Ag2AlAsS4 (space group P1), neutral S vacancy (site 2 of 4), 32-atom cell, from the pure elements | vdW-DF (remark: doubtful: it includes the strain energy of another functional's geometry) | E_f: 1.05 eV
rhombohedral YScSe₂ (space group #160), neutral hydrogen interstitial (Hᵢ), 28-site supercell, all Δμ = 0 relative to the elemental phases | r2SCAN+SOC (remark: doubtful: it includes the strain energy of another functional's geometry) | E_f: -0.72 eV